According to r2SCAN, Y2CoIn (P4/mmm) has a D_calc of 6.29 g/cm^3, a cohesive energy of 4.24 eV/atom and an electronic density of states at the Fermi level N(EF) of 0.451 per eV per atom.